C on O's site with added H near the interface of amorphous HfO2 on amorphous In3GaZn2O8, 6.4 Å into the amorphous In3GaZn2O8 from interface 2 / r²SCAN (remark: one site in one model; includes a wider rearrangement of the stack; the passivant doesn't stay bonded at the defect; binding against interstitial H probably comes from the glass's unlike sites, not an attraction; not checked against measurements) / hydrogen binding energy with respect to interstitial H 6.3 Å into amorphous In₃GaZn₂O₈ (positive = bound), Fermi level in the middle of the amorphous In₃GaZn₂O₈ band gap: 0.53 eV